Computed values

compound & symmetry & system & theory & remark & result \\
\hline
orthorhombic antimony sesquioxide & Pccn & (001) surface plane, 8.1 Å film & PBEsol+D3(BJ) & doubtful: it includes the strain energy of another functional's geometry & surface energy 1.20 J/m² \\
Cd₂ZnS₂Se & Imm2 & (010) surface plane, 6.1 Å film & PBEsol+D3(BJ) & - & calculated band-gap energy 1.68 eV \\
ordered MgSe₀.₂₅S₀.₂₅Te₀.₅ & Pm & - & PBEsol & - & ΔE_f -1.04 eV per atom \\
wurtzite AlP & P63mc & Sn substituting for Al, 25% Sn & PBEsol & - & cell length a 3.901 angstrom; cell parameter along the c axis 6.712 angstrom; avg. dopant–NN distance (4 neighbors) 2.616 angstrom; ΔV_atom/V_atom 7.736 % \\
GeSb₂Se₂Te₂ & - & bismuth on the tellurium site (3-fold site) in a sheet, 1 in 8 & HSE06 & doubtful & net μ_spin per cell 1 μ_B \\
BeCl2 & P-3m1 & sheet, 2 layers & MACE-MPA-0+D3(BJ) (machine-learned potential) & - & energy of cleavage 0.24 J/m² \\
Ge5SiN8 & F-43m & neutral N vacancy (next to 3 Ge and 1 Si), 28-atom cell, from the pure elements & revPBE+D3(BJ) & doubtful: it includes the strain energy of another functional's geometry & formation energy 3.51 eV \\
CdSe & Fm-3m & - & PBEsol & doubtful & density of electronic states g(E) within roughly 0.2 eV on either side of the Fermi level 0.199 states/eV per atom \\
CdHgZnSe₃ & P3m1 & (11-20) surface plane, 6.3 Å film & PW91 & - & ionization energy 5.56 eV \\
ordered Hg₀.₂₅Zn₀.₇₅S & P3m1 & (11-20) surface plane, 5.8 Å film & PET-OMAD-S (machine-learned potential) & - & surface energy 0.37 J/m² \\
CdAl₂ & Immm & - & MACE-MPA-0 (machine-learned potential) & doubtful: it relaxed to a cell whose proportions differ from the given one's by over 8%; without LO-TO splitting & highest-frequency Γ mode without LO–TO splitting 228 cm^-1 \\
Bi₃SbTe₆ & Pm & freestanding sheet, 1 layer & r²SCAN+D3(BJ) & - & ionization energy 5.39 eV \\